Calculated properties

Calculations on V5MoSi2 in P-4m2 with r2SCAN yield a shear modulus of 101 GPa and a Young's modulus of 262 GPa.
Calculations on W3FeB3 in Cmcm with r2SCAN yield a shear modulus of 202 GPa and a Young's modulus of 505 GPa.
With r2SCAN, we obtain for LaBS3 in Pna21 a shear modulus of 24 GPa and a Young's modulus of 63 GPa.
With r2SCAN, we obtain for Ba2GaPSe2 in Pnma a shear modulus of 26 GPa and a Young's modulus of 65 GPa.